[PBEsol] orthorhombic TiSi₂ (titanium disilicide) (Fddd, orthorhombic), tungsten atoms randomly occupying titanium lattice sites, 6.2 defects per 100 lattice sites, i.e. 19% of the Ti sublattice: typical W–W nearest-neighbor distance = 4.16 Å, typical nearest-neighbor distance from W to Ti = 3.16 Å, typical nearest-neighbor distance from W to Si = 2.54 Å, typical Ti–Ti nearest-neighbor distance = 3.16 Å, typical nearest-neighbor distance from Ti to Si = 2.52 Å, typical Si–Si nearest-neighbor distance = 2.50 Å
[r²SCAN] trigonal V₂N (divanadium nitride) (P-31m, trigonal), one excess Ta atom, having replaced one V by kick-out, that V pushed off its site: Bader charge on Ta = 0.93 e, μ(Ta) = 0 μ_B, Ω_rel = 17.7 Å^3, d_min(Ta-N) = 2.07 Å
[transition-state theory on HSE06-D3(BJ)//r2SCAN+rVV10] (100)-oriented Si₀.₅Ge₀.₅ with every surface dimer passivated as Si–OH and Ge–H, on alternate sides of the dimer row, etch step (*GeH)(*Si)2Si(OH) + HF(g) + HF(g) → (*GeH)(*Si)SiF(OH) + *SiH + HF(g) (HF breaking the Si-Si back bond, with a second HF as the proton's relay), scission of the 2.35 Å bond at the Si center initially coordinated by one O (1.66 Å), two Si (2.35, 2.36 Å) and one Ge (2.47 Å), 1.22 nm² cell (remark: r2SCAN+rVV10 missed its lab check on barriers; one random arrangement of the alloy): base-10 logarithm of the first-order rate constant in s⁻¹ for reaction of the adsorbed reactant at 25 °C = -13.2, base-10 logarithm of the first-order rate constant in s⁻¹ for reaction of the adsorbed reactant at 250 °C = -2.2, base-10 logarithm of the first-order rate constant in s⁻¹ for reaction of the adsorbed reactant at 600 °C = 3.7
[PBEsol] hydroxylated α-Al₂O₃(0001) surface with 15.3 bridging OH groups per nm², band of the wag of CH2 bonded to two C (mixed with the bend of CH bonded to two C and Ru; C-C stretch of CH bonded to two C and Ru; one mode per cell) at the reacting site after the step O-H* + Ru(EtCp)2 → O-Ru(EtCp)* + EtCpH, slab model with a cell area of 1.4 nm² (remark: not checked against measurements; the product may have lower forms; rough, from few k-points): sum of the two in-plane components of the infrared intensity per cell = 7.9 km/mol
[r2SCAN+rVV10] fluorinated monoclinic ZrO2(-111), with 18.0 F per nm², ligand transfer F* + TiCl4 → Cl* + TiFCl3, which hands Cl to a top Zr atom (originally bonded to 5 F and 3 O; already with 1 Cl in place of as many F), 1.33 nm² cell (remark: the ligand ends on another atom; the starting surface has a lower form; the surface is metastable, as it has a lower form): change in zero-point energy from the separated reactants to the separated products = 0.00 eV
[RPBE//rev-vdW-DF2] N(CH₃)₂ adlayer on Al-terminated tetragonal D0₂₃ ZrAl₃(110), periodic surface cell of 1.47 square nanometres (remark: not checked against measurements): coverage-dependent average formation energy per adsorbate, θ = 4.8 nm⁻², relative to CH₄, NH₃ and H₂ in the gas phase = 2.14 eV, coverage-dependent average formation energy per adsorbate, θ = 5.4 nm⁻², relative to CH₄, NH₃ and H₂ in the gas phase = 2.42 eV, coverage-dependent average formation energy per adsorbate, θ = 6.1 nm⁻², relative to CH₄, NH₃ and H₂ in the gas phase = 2.82 eV
[optB88-vdW//rev-vdW-DF2] reaction (Cp)* → cyclo[CCHCHCHCH]* + H* on Si-terminated HfSi(210) (axes b < c < a) (remark: the same calculation in rev-vdW-DF2 missed its lab check): forward barrier E_a,fwd, referenced to the adsorbed reactant = 1.50 eV
[HSE06 on r2SCAN geometries] amorphous In-Zn oxide (In:Zn = 1:2), O atom (bonded to 1 In and 3 Zn; 3.32 Å from the defect) at an O vacancy with one H 2.6 Å away (charge -1; as H on metal; the missing O was bonded to 2 In and 1 Zn; the metals nearest to the vacant site are Zn at 1.7 Å, In at 1.7 Å, In at 1.9 Å, In at 3.2 Å and Zn at 3.7 Å) (remark: such values missed their lab check; a learned potential made the glass; metals trap two of the electrons, and in HSE06 such forms are almost never as stable as charge +1): oxygen-17 quadrupolar coupling C_Q = -3.06 MHz
[HSE06 on r2SCAN+rVV10 geometries] parallel-aligned MgCl₂ homobilayer with AbC/AbC registry, registry given bottom first, anions in caps (remark: not checked against measurements; the conduction edge is a shallow state that may depend on the vacuum's width): calculated E_g = 7.34 eV
[a mean-field microkinetic model on rev-vdW-DF2 (worse than guessing on published processes)] thermal ALD of Ir on Ir(100) using Ir(CH₂CHCH₂)₃ and H₂O, doses: 10 Pa for 2 s then 100 Pa for 10 s, with 5 s purges (remark: this model missed its lab check; the model has no sink for the precursor's carbon, so any that stays limits growth; no growth of Ir, with solid C favoured; that may be false, as this functional puts deposition too far uphill): net Ir deposition per ALD cycle at 100 °C = 0.00 atoms/nm²
[LAK on r2SCAN geometries] diamond-cubic Si (Fd-3m) with 3.12% of its atoms replaced by S (1.5×10²¹ cm⁻³), periodic neutral impurities, r2SCAN lattice of the undoped host, spin-orbit coupling neglected (remark: not checked against measurements; its carriers are neither clearly free nor bound): ΔE_VBM (doped minus undoped, host cores aligned) = -0.186 eV, spectral weight retained by the valence band edge = 92 %, S character at the top of the valence band = 2.9 %
[r2SCAN ΔSCF on r2SCAN+rVV10 geometries] clean (-111) face of HfO₂ in the monoclinic phase, Al atom (bonded to 3 Cl, and to O of the surface) of intact adsorbed AlCl3, adsorption density 0.76 nm⁻² (remark: not checked against measurements): Al 2p3/2 BE shift from Al with 3 bonded Cl neighbors in AlCl₃ vapor = -2.70 eV, Al 2p3/2 CLS in the initial-state approximation, relative to Al bonded to 3 Cl in an isolated AlCl₃ molecule = -1.44 eV, Al 2p3/2 core-level shift minus its initial-state part, relative to Al bonded to 3 Cl in gas-phase AlCl₃ = -1.26 eV
[BEEF-vdW on rescaled rev-vdW-DF2 geometries] Ag in place of one Mo atom 1.4 Å below the Mo(100) surface (remark: the same calculation in rev-vdW-DF2 missed its lab check on pure metals; run without spin, though it may be magnetic): E_sub (Ag replacing Mo, solid Ag and Mo as references) = 1.53 eV, energy of segregation from the corresponding site 4.6 Å deep to this site (negative if favorable) = -0.64 eV
[PBEsol ΔSCF on HSE06 geometries] orthorhombic Hf₀.₅Zr₀.₅O₂(100) film on an amorphous SiO₂ substrate, Si atom (bonded to 4 O at 1.57 to 1.68 Å; 2.8 Å from the defect's centre; 1.0 Å into the amorphous SiO2 from the interface) at an O vacancy with added F (charge +1; 0.4 Å into the orthorhombic Hf0.5Zr0.5O2 from the interface) in a stack (remark: atoms' shifts narrowly missed their lab check; one small model of the interface; the alloy is an ordered stand-in; the frozen core made Si's shifts 12% too large in test molecules): Si 2p core-electron binding energy shift (ΔCEBE), zeroed at the interior average of the amorphous SiO₂ film without the defect = 0.33 eV, Si 2p ΔBE (initial-state part, ref. mean BE inside a-SiO₂ without the defect) = 0.74 eV, total minus initial-state Si 2p BE shift, both measured from the mean line inside the amorphous SiO₂ with the defect absent = -0.41 eV
[r2SCAN+rVV10] bare (0001) surface of hexagonal La₂O₃, band of the umbrella of CH3 bonded to N (mixed with the antisymmetric deformation of CH3 bonded to N; 2 modes per cell) at the reacting site after the step SiMe3(NMe2) → SiMe3* + NMe2*, slab model with a cell area of 1.2 nm² (remark: not checked against measurements; the product may have lower forms): I_IR per cell (E ⊥ surface) = 0.6 km/mol
[rev-vdW-DF2] amorphous SiO2 with 4.1 OH per nm², band of the Si-O stretch of OH bonded to Si (mixed with the motion of the slab's own bonds; the 2nd highest in wavenumber of 3 such; 2 modes per cell) at the reacting site after the step O-H* + HfCl4 → O-HfCl3* + HCl, 1.5 nm² cell (remark: one small patch, and a learned potential made the glass; the product may have lower forms): average length of the bonds undergoing the stretching vibration = 1.623 Å
[HSE06] beta-Si3N4 (P63/m), C on Si's site next to Hf on Si's site, net spin 0 μB at charge -2 and 1 μB at charge -3 (remark: it has rearranged away from the named sites): total mass-weighted distortion ΔQ (-2/-3) = 1.26 amu^½ Å, maximum displacement of any atom between the q = -2 and q = -3 geometries = 0.14 Å
[HSE06] h-boron nitride (P6₃/mmc, hexagonal), nearest-neighbor Si_B–V_B pair, at the measured lattice, charge -3, spin 1/2, about C1 symmetry, nucleus: N with 3 B at 1.44 to 1.47 Å, 3.27 Å from the atom with the most spin: isotropic hyperfine parameter A_iso of ¹⁴N = 6.12 MHz, ¹⁴N anisotropic hyperfine constant b (A∥ = a + 2b) = 1.29 MHz, ¹⁴N nuclear quadrupole coupling constant = -0.18 MHz, η_Q = 0.06, Voronoi atomic spin population ρ = 0.032 electrons, integrated s spin density inside the atomic PAW sphere = 0.002 electrons
[r2SCAN ΔSCF] a-InGaZnO (In:Ga:Zn = 2:3:1), metal with a share of the trapped electrons at interstitial H (charge -1; with two electrons trapped on metals) (remark: not checked against measurements; a learned potential made the glass; without the cell's charged background, about 0.2 eV higher per unit of positive charge; some sites may ionize in a larger cell; some sites aren't minima in HSE06; most sites include a lasting rearrangement of the glass; most sites are probably less stable than at charge +1): mean Ga 2p core-level binding-energy shift over 20 Ga sites (relative to the Ga mean in the defect-free film) = -0.53 eV, lower end of the range of Ga 2p binding-energy shifts ΔE_b at 20 Ga sites (zero at the Ga mean of the film without defects) = -0.96 eV, Ga 2p chemical shift with respect to the average Ga 2p binding energy in the defect-free film, highest of 20 sites where that atom is gallium = 0.11 eV
[r²SCAN] oxygen vacancy near the Al₂SiO₅/GaN(0001) interface, 5.0 Å into the amorphous Al2SiO5 from interface 1, the Ga face, (0001), of GaN against Al2SiO5, at a site bonded to 2 Al + 1 Si, Fermi level at the VBM of GaN, against O2 molecules (remark: one site in one model; not checked against measurements): formation energy (q = +1) = 4.34 eV, formation energy (q = 0) = 5.91 eV
[r2SCAN on HSE06 geometries] sinoite (disilicon dinitride oxide), Bi_Si center, charge -2, spin 1/2, about C1 symmetry, nucleus: O with 2 Si at 1.61 to 1.66 Å, 5.27 Å from the atom with the most spin (remark: this charge is never the stable one; in a test radical the isotropic part was over 25% off the all-electron value): ¹⁷O isotropic hyperfine coupling constant = -5.75 MHz, A_dip(¹⁷O) (A∥ = A_iso + 2A_dip) = -1.21 MHz
[r2SCAN+rVV10] F-covered monoclinic ZrO₂(-111), 18.0 F atoms/nm², reaction Zr(OiPr)2* + 2 F* → Zr vacancy + ZrF2(OiPr)2(g) at a top Zr atom (originally bonded to 6 F; already out on the surface, 6.4 Å from its lattice site), rebuilt surface, 1.33 nm² simulation cell (remark: not checked against measurements; includes a rearrangement of the surface; the last uptake includes an O atom's return to its site; the surface has many rebuilt forms, and lower ones may exist; the surface is metastable, as it has a lower form): E_des of the etch product = 3.39 eV
[transition-state theory with Eckart tunneling on CCSD(T)//ωB97X-D3(BJ)] gas-phase conversion of Pt(CH₂CHCH₂)₂ to Pt(CH₂CHCH₂)Br via protonolysis by HBr with release of CH₃CHCH₂ (remark: the same calculation in ωB97M-V missed its lab check on rates; its basis overbinds saddles with such heavy atoms, so the barrier is probably too low): decadic logarithm of the reaction rate constant in cm³ per molecule per second at 100 °C in the high-pressure limit = -21.2, decadic logarithm of the reaction rate constant in cm³ per molecule per second at 200 °C in the high-pressure limit = -19.6, decadic logarithm of the reaction rate constant in cm³ per molecule per second at 300 °C in the high-pressure limit = -18.4, decadic logarithm of the reaction rate constant in cm³ per molecule per second at 400 °C in the high-pressure limit = -17.6
[PBEsol ΔSCF on HSE06 geometries] HfO2/SiO2 on Si(110), O atom (bonded to 3 Hf at 2.00 to 2.20 Å; 2.7 Å from the defect's centre; 4.8 Å into the amorphous HfO2 from the SiO2/HfO2 interface nearest the channel's lower face) at interstitial H (charge -1; 3.7 Å into the amorphous HfO2 from the SiO2/HfO2 interface nearest the channel's lower face) in a stack (remark: atoms' shifts narrowly missed their lab check; one small model of the interface; includes a wider rearrangement of the stack): O 1s chemical shift relative to the same atom in the absence of the defect = -0.09 eV, initial-state part of the defect-induced O 1s BE shift (same atom, with vs. without the defect) = -0.04 eV, O 1s chemical shift due to final-state effects, relative to the same atom in the defect-free system = -0.05 eV